DFT results

[optB86b-vdW] Hf₂Se₆Ti, two-dimensional (2D) nanosheet: CBM depth below vacuum = 5.3 eV
[PBEsol+DMFT] I₄MoOTl [P1, no. 1], neutral I vacancy (V_I) (site 2 of 2), 28-atom supercell (remark: not the ground state): largest lasting magnetic moment of any d shell in the paramagnetic regime = 1.770 μ_B, largest equal-time local magnetic moment of any d shell = 2.297 μ_B
[PBEsol] Ca₂Cu₅Ge₄Zn₇ [Fmm2, no. 42]: atomic volume = 16 Å³ per atom
[HSE06] IrSiTi [P31m, no. 157], neutral Ti vacancy (V_Ti), relative to the pure elements, supercell of 27 atoms (remark: doubtful: it includes the strain energy of another functional's geometry): formation energy E_f = 3.3 eV
[PBEsol] Ni2InSnBi2 [P42/mcm]: theoretical band-gap energy = 0.0 eV
[r²SCAN] RbLiCrO4 [P31c], F substituting for O (5-fold site), 12.5% F: cell parameter a = 5.416 angstrom, c-axis lattice parameter = 9.123 angstrom, mean shortest interatomic distance from the doping site = 1.824 angstrom, ΔV_atom/V_atom = 1.201 %
[r²SCAN] Te₃TiZr [P2₁/m, no. 11]: electronic density of states near the Fermi level (within about 0.4 eV) = 0.634 states/eV per atom
[LDA] Co₅Fe₇Pd₂ [P4/mmm, no. 123]: electronic density of states near the Fermi level (within about 0.4 eV) = 0.884 states/eV per atom, near-E_F spin polarization = -61.55 %, largest on-site spin moment = 2.772 μ_B
[HSE06] AgCdGaSe3 [Cc]: atomic volume = 26 Å³ per atom
[optB86b-vdW] AgRh₂Si [P4/mmm, no. 123] (remark: doubtful: it includes the strain energy of another functional's geometry): E_f = -0.4 eV atom⁻¹
[HISS] ZrS2 [R-3m], sheet, 3 layers: electron band mass = 0.49 mₑ
[SCAN+rVV10] S₄V₃ [C2/m, no. 12] (remark: not the ground state): electronic density of states near the Fermi level (within about 0.2 eV) = 0.268 states/eV per atom, near-E_F spin polarization = 21.07 %, largest on-site spin moment = 1.825 μ_B
[r2SCAN+SOC] Cu₃Pt₄ [I4/mmm, no. 139], (1 0 0) facet, slab thickness = 4.1 Å: vacuum work function = 4.9 eV
[r²SCAN] Al₆NiRu₃ [Amm2, no. 38], (0 1 0) facet, slab thickness = 8.6 Å: theoretical band-gap energy = 0.0 eV
[r²SCAN] Sr5Ge2Sb [Fmmm], neutral Sr vacancy (9-fold site), 32-atom cell, from the pure elements: formation energy E_f = 1.7 eV
[LAK] beta-BiO₄Ta, Ta-site Fe (Fe_Ta) (site 2 of 2), 25% Fe doping: total spin moment m_s of the cell = 5 μ_B, largest on-site spin moment = 4.146 μ_B
[PBEsol] Ni4GeSi3 [Cmc21]: E_f = -0.5 eV atom⁻¹
[HSE06] ordered CuCNSe₀.₅S₀.₅ [Pm, no. 6]: electron band mass = 0.49 mₑ
[AM05] As₄BeSn₂Zn [I-42m, no. 121], neutral Sn vacancy (V_Sn), relative to the pure elements, supercell of 32 atoms (remark: doubtful: it includes the strain energy of another functional's geometry): formation energy E_f = 3.6 eV
[HSE06] Ir₂PdSn₄ [R-3m, no. 166], Sn-site Pb (Pb_Sn) (6-fold site), 1 in every 16 substituted: energy of substitution = 0.6 eV
[HSE06] La₂SbTe₃ [P4/nmm, no. 129] (remark: doubtful: it includes the strain energy of another functional's geometry): E_f = -1.5 eV atom⁻¹
[r²SCAN] Ag₁₂AlZn₃ [P4/mmm, no. 123], neutral C in an interstitial position (Cᵢ), relative to the pure elements, supercell of 32 atoms: formation energy E_f = 3.2 eV
[PBEsol] PdNi7Ge2Si6 [Pm], neutral Ge-on-Ni antisite (next to 2 Ni, 2 Pd and 6 Si), 32-atom cell: electronic density of states near the Fermi level (within about 0.4 eV) = 0.356 states/eV per atom
[vdW-DF2] CaI₆Sr₂ [C2/m, no. 12] (remark: doubtful): electron band mass = 0.80 mₑ
[r2SCAN+D3(BJ)-ATM] S₂Sc₅ [C2/c, no. 15], (0 0 1) facet, slab thickness = 15.5 Å: electronic density of states near the Fermi level (within about 0.2 eV) = 1.032 states/eV per atom
[HISS] Br₂HTl [I4/mcm, no. 140], (1 0 0) facet, slab thickness = 7.3 Å: E_vac − E_VBM = 6.9 eV
[PBEsol+DMFT] diamond cubic Si, substitutional Fe dopant (Fe_Si), 1 in every 32 substituted: largest lasting magnetic moment of any d shell in the paramagnetic regime = 0.056 μ_B, largest equal-time local magnetic moment of any d shell = 1.653 μ_B
[HSE06] Ba₁₀Bi₄O₃ [I4/mmm, no. 139], Bi-site In (In_Bi) (9-fold site), 1 in every 8 substituted: electronic density of states near the Fermi level (within about 0.4 eV) = 0.320 states/eV per atom
[SCAN+rVV10] BCaN₃Sr₂ [P4/mmm, no. 123] (remark: doubtful): orientationally averaged effective hole mass (harmonic average) = 0.659 mₑ
[TM] MgSc2Ir [P4/mmm], (110) surface, 8.8 Å film: electronic density of states near the Fermi level (within about 0.2 eV) = 0.768 states/eV per atom
[r²SCAN] MgSr₅ [R32, no. 155]: cell parameter a = 7.135 angstrom, c-axis lattice parameter = 20.29 angstrom
[HISS] Cu2SiS3 [Cmc21], (110) surface, 16.3 Å film: CBM depth below vacuum = 3.5 eV